At the rev-vdW-DF2 level, the band of the antisymmetric deformation of CH3 bonded to N (mixed with the umbrella of CH3 bonded to N; 12 modes per cell) at the reacting site after the step O-H* + Hf(NMe2)4 → O-Hf(NMe2)3* + HNMe2 on (0001) surface of β-Si₃N₄ bearing 6.0 OH and 6.0 NH per square nanometer (1.5 nm² supercell) (remark: not checked against measurements; the product may have lower forms) shows an absolute IR intensity A per cell (E-field perpendicular to the surface) of 29 km/mol.
At the rev-vdW-DF2 level, the band of the Si-C stretch of CH3 bonded to Si (one mode per cell) at the reacting site before the step SiMe3* → SiMe2* + Me* (earlier: SiMe3(NMe2) dissociates at its bond to NMe2) on Ru(0001) (clean) (1.0 nm² supercell) (remark: not checked against measurements) shows an absolute IR intensity A per cell (E-field perpendicular to the surface) of 1.8 km/mol.
According to r2SCAN+rVV10, the band of the rock of CH3 bonded to N (mixed with the antisymmetric deformation of CH3 bonded to N; Si-N stretch of N bonded to two C and Si; the highest in wavenumber of 4 such; one mode per cell) at the reacting site after the step O-H* + SiMe2(NMe2)2 → O-SiMe(NMe2)2* + CH4 on alpha-cristobalite SiO₂ (101) surface carrying 4.9 × 10¹⁴ single silanols/cm² (1.6 nm² supercell) (remark: not checked against measurements; the product may have lower forms) has an absolute IR intensity A per cell (E-field perpendicular to the surface) of 15 km/mol.
According to r2SCAN+rVV10, the band of the symmetric C-H stretch of CH3 bonded to C (one mode per cell) at the reacting site after the step EtSH → SEt* + H* (EtSH dissociates at a bond to H) on bare Mo(110) (1.1 nm² cell) (remark: not checked against measurements; the product may have lower forms) has an absolute IR intensity A per cell (E-field perpendicular to the surface) of 4.4 km/mol.
According to DFT (PBEsol), the band of the Ti-O stretch of OH bonded to two Sr and Ti (mixed with the symmetric Sr-O stretch of OH bonded to two Sr and Ti; skeletal bend at OH bonded to two Sr and Ti; 3 modes per cell) on hydroxylated tetragonal SrTiO3(001), SrO-ended, with 3.3 OH that bridge two Sr and 3.3 lattice OH per nm² (1.2 nm² supercell) (remark: not checked against measurements; the real surface's full reconstruction is left out; less sure, as it couples to atoms that were held) has an absolute IR intensity A per cell (E-field perpendicular to the surface) of 3.5 km/mol.
At the r2SCAN+rVV10 level, the band of the torsion of OH bonded to Ga (one mode per cell) at the reacting site before the step O-H* + O-AlMe2* → (O)2AlMe* + CH4 (earlier: AlMe3 monomer binds at O-H and loses Me as CH4) on a-InGaZnO₄ terminated by OH at an areal density of 6.9 nm⁻² (1.2 nm² supercell) (remark: not checked against measurements; one small patch, and a learned potential made the glass; noisy force constants) shows an absolute IR intensity A per cell (E-field perpendicular to the surface) of 18 km/mol.
At the r2SCAN+rVV10 level, the band of the bend of OH bonded to Hf (one mode per cell) at the reacting site after the step O-H* + O-Hf(OH)3* → (O)2Hf(OH)2* + H2O (earlier: HfCl4 binds at O-H and loses Cl as HCl, then H2O replaces the grafted group's Cl with OH, releasing HCl (three times)) on hydroxylated α-Al2O3(0001), with 15.3 bridging OH per nm² (1.4 nm² cell) (remark: not checked against measurements; the product may have lower forms) shows an absolute IR intensity A per cell (E-field perpendicular to the surface) of 17 km/mol.
According to DFT (PBEsol), the band of the wag of CH2 bonded to C and N (mixed with the umbrella of CH3 bonded to C; 5 modes per cell) at the reacting site after the step Si-H* + Hf(NEt2)4 → Si-Hf(NEt2)3* + HNEt2 on Si(100)-(2×1), with one H on each dimer atom (1.2 nm² cell) (remark: not checked against measurements; the product may have lower forms; rough, from few k-points) has an IR band intensity per simulation cell (sum over both field directions parallel to the surface) of 120 km/mol.